isolated slab with 2 metal-atom layers built from bulk P42/nmc ZrO2 in the (001) orientation, indexed on a 3.6 × 3.6 × 5.2 Å cell, with 2 H2O taken up on each face per 26 Å² cell; PBEsol on r2SCAN+rVV10 geometries (remark: the same calculation in r2SCAN+rVV10 missed its lab check; the film left that phase as it relaxed, and what it became depends on the search); energy change from the bare film (per H2O taken up, negative if favorable) -1.219 eV
unsupported (010) nanosheet comprising 2 cationic layers of orthorhombic Pca21-Hf0.5Zr0.5O2, polar axis c, Hf and Zr in alternate planes, with 2 × (O replaced by 2 F) on each face per 27 Å² cell; LDA on r2SCAN+rVV10 geometries (remark: not checked against measurements; it may have no barrier to the lower form; rough, as the bare film leaves this phase; only metastable); energy change from the bare film (per O replaced by 2 F, taking up HF and giving off H2O, negative if favorable) -2.286 eV